DFT results

crystal & space group & system & functional & remark & result & measured \\
\hline
tetragonal WPt3Cu2 intermetallic & P4/mmm, No. 123 & - & PET-OMAD-S (machine-learned potential) & - & G_VRH 87.20 GPa; Hill-averaged Young's modulus 231.1 GPa; elastic stiffness constant C11 356.5 GPa; elastic stiffness constant C12 140.9 GPa; elastic stiffness constant C13 184.2 GPa; elastic stiffness constant C33 262.8 GPa & - \\
LaTaNbIr2 & I-4m2 & - & DFT-PBEsol & - & ΔEf -0.51 eV per atom & - \\
LaCoP & I41md & +0.8% biaxial strain in the (001) plane & DFT (LDA) & - & mean atomic volume 18.1 Å^3/atom & - \\
trigonal YHfZr intermetallic & P3m1, No. 156 & - & DFT-r2SCAN & - & ΔEf 0.17 eV per atom & - \\
monoclinic CdMg2TeSe2 & Cc, No. 9 & - & TM & - & theoretical bandgap energy 1.98 eV & - \\
triclinic Sn4S6TeSe & P1, No. 1 & - & r2SCAN+D3(BJ) & doubtful: the cell and its end members may not have kept one structure & ΔE_mix vs. P-1 Sn2S3Se and P-1 Sn2S3Te 7.921 meV/atom & - \\
orthorhombic CdHgSeTe & I2_12_12_1, No. 24 & - & optPBE-vdW & - & mean atomic volume 33.8 Å^3/atom & - \\
trigonal hafnium tin oxide (HfSnO) & P3m1, No. 156 & - & MACE-MPA-0 (machine-learned potential) & doubtful: it relaxed to a cell whose proportions differ from the given one's by over 8% & ΔEf -1.56 eV per atom & - \\
tetragonal NiAu4Ag intermetallic & P4/mmm, No. 123 & sheared by +1.5% between the [100] and [001] axes & EAM (force field) & - & lowest zone-center optical phonon frequency (negative if imaginary) 44.16 cm-1 & - \\
rhombohedral CdZnCsBO3Cl2 & R3, No. 146 & - & PBEsol0 & - & theoretical bandgap energy 5.54 eV & - \\
tetragonal Ti3AuAl2 intermetallic & P4/mmm, No. 123 & cell parameters taken from Ti3CuAl2 & DFT-HSE06 & - & electronic DOS in a window of about ±0.2 eV centered on the Fermi energy 0.638 states/eV per atom & - \\
cubic Mo3Cu intermetallic & Pm-3n, No. 223 & - & MACE-MPA-0 (machine-learned potential) & - & G_VRH 97.27 GPa; Hill-averaged Young's modulus 262.4 GPa; elastic stiffness constant C11 467.4 GPa; elastic stiffness constant C12 200.7 GPa; elastic stiffness constant C44 78.60 GPa; ν_VRH 0.349 & - \\
tetragonal Ca2AgIn intermetallic & P4/mmm, No. 123 & - & rev-vdW-DF2 & - & mean atomic volume 26.7 Å^3/atom & - \\
rhombohedral Zn2STe & R3m, No. 160 & biaxially strained by +3% in the (10-10) plane & DFT-HSE06 & - & theoretical minimum vertical band gap 0.942 eV & - \\
monoclinic GaIn2Cd3P3Se3 & Cm, No. 8 & +1.6% equibiaxial strain in (010), other strain components zero & DFT-HSE06 & - & lowest zone-center optical phonon frequency (negative if imaginary) 50.85 cm-1 & - \\
orthorhombic tungsten oxide (WO3) & Pbcm, No. 57 & - & DFT-PBEsol & - & ΔEf -2.21 eV per atom & WO3 (P21/c): formation enthalpy -200.84 kcal/mol, or -2.1773 eV/atom (298 K) \\